Computed values

VMoN2 in P-3m1 was studied in LDA, where its density of states within about 0.2 eV of the Fermi level equals 0.487 states/eV per atom and its mean Fermi velocity equals 4.817 10⁵ m/s.
A slab cut parallel to the (111) plane of Rb2SbCl6 (about 12 Å thick, with Na for the outermost Rb) was studied in WC, where its density of states within about 0.2 eV of the Fermi level equals 0.368 states/eV per atom.
Within PBEsol, CuAl4 in #87 is found to have a density of states within about 0.2 eV of the Fermi level of 0.356 states/eV per atom.
Within PBE, the α-Fe (001) surface (18.4 Å film) is found to have a density of states within about 0.2 eV of the Fermi level of 1.067 states/eV per atom, a spin polarisation near the Fermi level of 8.21 % and a largest spin moment on one atom of 2.933 μB.
Within PBE+D3(BJ), a sheet of NbSeTe in P63mc (3 layers) is found to have a density of states within about 0.2 eV of the Fermi level of 1.014 states/eV per atom.
Within PBEsol, ordered Zr1.5Ti0.5N in #38 is found to have a density of states within about 0.2 eV of the Fermi level of 0.521 states/eV per atom.
the YAuZn4 (11-20) surface in #191 (8.8 Å film) was studied in r2SCAN+rVV10 (remark: doubtful), where its density of states within about 0.2 eV of the Fermi level equals 0.554 states/eV per atom.
Within PBEsol, the CoFe (10-10) surface in #166 (3.6 Å film) (remark: doubtful) is found to have a density of states within about 0.2 eV of the Fermi level of 1.211 states/eV per atom.
Within vdW-DF-cx, the (010) surface of HfTiSi2 in Pmc21 (5.1 Å film) is found to have a density of states within about 0.2 eV of the Fermi level of 1.057 states/eV per atom.
rock-salt TiN in Fm-3m was studied in LDA (VWN), where its density of states within about 0.2 eV of the Fermi level equals 0.424 states/eV per atom and its mean Fermi velocity equals 7.033 10⁵ m/s.
FePdSi4 in #166 was studied in r2SCAN+rVV10, where its density of states within about 0.2 eV of the Fermi level equals 0.373 states/eV per atom.
Within PBEsol, the Nb2Mn (0001) surface in #164 (14.2 Å film) (remark: doubtful) is found to have a density of states within about 0.2 eV of the Fermi level of 0.937 states/eV per atom.
A nanosheet of vulcanite (CuTe) (1 layer) was studied in LDA, where its density of states within about 0.2 eV of the Fermi level equals 0.312 states/eV per atom.
Within PBEsol, the Sr3CrN3 (0001) surface in #176 (7.9 Å film) (remark: doubtful) is found to have a density of states within about 0.2 eV of the Fermi level of 0.334 states/eV per atom.
The (10-10) surface of HfW5N6 in P-31m (13.0 Å film) was studied in r2SCAN, where its density of states within about 0.2 eV of the Fermi level equals 0.507 states/eV per atom.
Within PBE, the RuCoSi2 (100) surface in #4 (13.7 Å film) is found to have a density of states within about 0.2 eV of the Fermi level of 0.466 states/eV per atom, a spin polarisation near the Fermi level of -7.97 % and a largest spin moment on one atom of 0.644 μB.
the ordered TaAs0.5P0.5 (010) surface in #44 (6.8 Å film) was studied in PBE+SOC, where its density of states within about 0.2 eV of the Fermi level equals 0.536 states/eV per atom.
Within PBE, the Ti3VCN (100) surface in #44 (6.1 Å film) is found to have a density of states within about 0.2 eV of the Fermi level of 0.823 states/eV per atom.
the W3SiGe5 (010) surface in #42 (21.2 Å film) was studied in BLYP, where its density of states within about 0.2 eV of the Fermi level equals 0.504 states/eV per atom.
Within PBE, BaCu2As2 in I4/mmm is found to have a density of states within about 0.2 eV of the Fermi level of 0.440 states/eV per atom.
The (001) surface of LiAg2 in P2/m (6.7 Å film) was studied in LDA (remark: doubtful), where its density of states within about 0.2 eV of the Fermi level equals 0.319 states/eV per atom.
Within LDA, the NbIrSi (001) surface in #62 (3.6 Å film) is found to have a density of states within about 0.2 eV of the Fermi level of 0.926 states/eV per atom.
The (11-20) surface of Ag2F in P-3m1 (4.3 Å film) was studied in LDA, where its density of states within about 0.2 eV of the Fermi level equals 0.242 states/eV per atom.
Experimentally, FeGe2 (I4/mcm) has an ordered moment of 1 μB (for Fe, 4.2 K, approximate). Within PBEsol, CuAl2-type FeGe2 (remark: not the ground state) is found to have a density of states within about 0.2 eV of the Fermi level of 0.497 states/eV per atom, a spin polarisation near the Fermi level of -26.14 % and a largest spin moment on one atom of 1.163 μB.
the MoReS2Te2 (110) surface in #44 (5.1 Å film) was studied in PBE, where its density of states within about 0.2 eV of the Fermi level equals 0.396 states/eV per atom.
EuAl2Si2 in P-3m1 was studied in PBE (remark: doubtful), where its density of states within about 0.2 eV of the Fermi level equals 0.633 states/eV per atom and its spin polarisation near the Fermi level equals 76.92 %.
A slab cut parallel to the (10-10) plane of NiTe (about 10 Å thick, with Se for the outermost Te) was studied in PBE, where its density of states within about 0.2 eV of the Fermi level equals 0.689 states/eV per atom.
Within PBEsol, the NiAl2 (001) surface in #71 (8.0 Å film) is found to have a density of states within about 0.2 eV of the Fermi level of 0.521 states/eV per atom.
the W3Ag (010) surface in #65 (6.6 Å film) was studied in r2SCAN+rVV10, where its density of states within about 0.2 eV of the Fermi level equals 0.822 states/eV per atom.
the VRuSi (110) surface in #216 (10.0 Å film) was studied in PBE, where its density of states within about 0.2 eV of the Fermi level equals 1.080 states/eV per atom.
Within LDA, the PtNi6 (100) surface in #12 (9.9 Å film) is found to have a density of states within about 0.2 eV of the Fermi level of 1.669 states/eV per atom and a spin polarisation near the Fermi level of -72.15 %.
the Sn2Si2Ge3C (010) surface in #8 (3.9 Å film) was studied in PBE (remark: doubtful), where its density of states within about 0.2 eV of the Fermi level equals 0.455 states/eV per atom.